Computed values

* rhombohedral ordered SnHgSe₁.₅Te₀.₅ [R3m, #160]: PBEsol density of states within about 0.2 eV of the Fermi energy 0.203 states/eV per atom
* orthorhombic intermetallic MgCd₃Ga₅ [Fmm2, #42], +3.6% shear strain between [100] and [001]: r2SCAN density of states within about 0.2 eV of the Fermi energy 0.347 states/eV per atom, total energy per atom referenced to zero strain 0.883 meV per atom, shear stress τ 0.422 GPa
* cubic Rb₂CoF₆ (rubidium cobalt fluoride) [Fm3̄m, #225]: PBEsol density of states within about 0.2 eV of the Fermi energy 0.898 states/eV per atom, spin polarization near the Fermi level -100 %, largest atomic spin magnetic moment 0.778 Bohr magnetons
* trigonal Hf₂NbSe₂Te₄ [P3m1, #156], +1.5% biaxial strain in the (0001) plane: TASK density of states within about 0.2 eV of the Fermi energy 0.324 states/eV per atom